We ran rMS-RPBEl on the (110) surface of RbAlO2 in I-42d (15.8 Å film) and found that its electron affinity is 1.04 eV.
When monoclinic Sr3Mg2Zn7 (100) in C2/m, monoclinic (film thickness 14.0 Å) is calculated with GGA-PBEsol, the surface energy is 0.75 J/m².